Computed values

a-SiO2 with a surface OH coverage of 4.1 per nm², reaction butanal → C4H8O* (in which the surface's O-Si bond parts), 1.45 nm² of surface per supercell by r2SCAN+rVV10 (remark: this method missed its lab check on barriers; one patch of a glass that a learned potential made; the slab has a lower form) → barrier height measured from the adsorbed state 1.85 eV, TS energy relative to separated reactants 0.66 eV
otherwise H-saturated Si(111), reaction Cl* + H* → HCl(g) (recombinative desorption) at two neighbouring top atoms (Si-Cl and Si-H), slab model with a 1.15 nm² lateral cell by r2SCAN+rVV10 (remark: this method missed its lab check on barriers; the saddle may be that of another motion) → activation barrier 3.16 eV, reverse activation barrier measured from the adsorbed final state 0.03 eV, overall energy barrier including desorption (largest rise from any state to a later one) 3.20 eV